Within r2SCAN+SOC, BaAuSiGe2 in I4mm is found to have a ΔH_f of -0.46 eV per atom.
GeSi4C5 in Imm2 was studied in PET-OMAD-S (machine-learned potential), where its ΔH_f equals -0.14 eV per atom.
Within HSE06, MgAg2GeSe4 in I-42m is found to have a ΔH_f of -0.56 eV per atom.
Within PBEsol, CuZnGa in P-62m is found to have a ΔH_f of -0.03 eV per atom.